Simulation summary

HSE06 run on orthorhombic BiCrO₃ finished: calculated band gap = 3.31 eV [expt.: BiCrO3 (C2/c): band gap = 2.7 eV (approximate value)]